Calculated properties

Mg2AgGa3 [Fmmm] was studied in DFT-r2SCAN, where its reflectance (450 nm) equals 73 %, its reflectance (550 nm) equals 77 %, its reflectance (633 nm) equals 79 % and its reflectance (650 nm) equals 78 %.